Computed values

Crystal & Symmetry & experiment & Theory & Bulk modulus in HSE06 [GPa] & Shear modulus in HSE06 [GPa] & Young's modulus in HSE06 [GPa] \\
\hline
ZrTaVIr3Sn2Bi & Cm & - & DFT-HSE06 & 176 & 71 & 188 \\
ZnAlSiN$_{3}$ & I$\bar{4}$2d, tetragonal & - & DFT-HSE06 & 217 & 129 & 323 \\
CuInSi$_{4}$P$_{4}$ & P1, triclinic & - & DFT-HSE06 & 92 & 57 & 142 \\
PbSnSe$_{2}$ & Cm, monoclinic & - & HSE06+D3 & 41 & 23 & 59 \\
AlCr$_{2}$VO$_{6}$ & R3, rhombohedral & - & DFT-HSE06 & 241 & 110 & 288 \\
MgAl2O4 & P4122 & MgAl2O4 (spinel, Fd-3m): bulk modulus 203.1 GPa, shear modulus 109 GPa, Young's modulus 272 GPa (293 K) & DFT-HSE06 & 213 & 131 & 326 \\
Al3VO6 & P-1 & - & DFT-HSE06 & 250 & 137 & 347 \\
SrAcAlTiO$_{6}$ & F$\bar{4}$3m, cubic & - & DFT-HSE06 & 196 & 123 & 306 \\
Al$_{3}$BC & P6$_{3}$cm, hexagonal & - & DFT-HSE06 & 154 & 139 & 320 \\
cubic pyrochlore scandium pyrogermanate & - & - & DFT-HSE06 & 237 & 136 & 343 \\
Ir$_{2}$SnSb$_{4}$Te & Pnnm, orthorhombic & - & DFT-HSE06 & 109 & 68 & 169 \\
Sc$_{2}$Hf$_{3}$Ir$_{3}$Cu$_{2}$Sn$_{2}$Sb$_{3}$ & R3m, rhombohedral & - & DFT-HSE06 & 134 & 74 & 188 \\